Calculated properties

SnNi (space group P21/m), on the lattice of CuSn | GGA-PBEsol | electronic density of states near the Fermi level (within about 0.2 eV): 0.647 states/eV per atom | Fermi velocity averaged over the Fermi surface: 5.333 10⁵ m/s
chalcopyrite SnZnP2 (space group I-42d) | rMS-RPBEl | E_form: -0.16 eV per atom [measured: formation enthalpy = -86.6 kJ/mol, or -0.224 eV/atom]
ZrAuCu (space group P-6m2) | AM05+SOC | electronic density of states near the Fermi level (within about 0.2 eV): 0.604 states/eV per atom | Fermi velocity averaged over the Fermi surface: 4.895 10⁵ m/s
WGe2 (space group I4/mmm), +0.75% uniaxial strain along [100] | r²SCAN (remark: without LO-TO splitting) | maximum zone-center phonon frequency (no LO-TO splitting): 272 cm⁻¹